DFT results

SiO2(101) (α-cristobalite, single SiOH: 4.9 nm⁻²), C atom (bonded to 3 H and Al; C-Al 1.96 Å) of intact adsorbed AlMe3, adsorbate coverage of 0.61 per nm²
functional: HSE06 ΔSCF on r2SCAN+rVV10 geometries
remark: its lab check passed, but had no case like this
core-level C 1s binding energy (from the vacuum level of the adsorbate-free surface, calibrated to one measured line): 288.43 eV

clean Mo(110), C atom (bonded to H, 2 C and Ru; one of 4 alike) of intact adsorbed tricarbonyl(1,3-cyclohexadiene)ruthenium, adsorbate coverage of 0.89 per nm²
functional: r2SCAN ΔSCF on r2SCAN+rVV10 geometries
remark: its lab check passed, but had no case like this; a charge-transfer final state, so the main line may lie higher
core-level C 1s binding energy (from the Fermi level, calibrated to one measured line): 284.02 eV

Ru(0001) with a quarter monolayer of atomic oxygen adsorbed at hcp hollows in a (2×2) arrangement, C atom (bonded to H, C and S, and to Ru of the surface) of intact adsorbed thiophene, adsorbate coverage of 0.99 per nm²
functional: RPBE ΔSCF on r2SCAN+rVV10 geometries
remark: its lab check passed, but had no case like this; partly dissociated, with a bond stretched by over 18%; a bond of the surface opens
core-level C 1s binding energy (from the Fermi level, calibrated to one measured line): 284.09 eV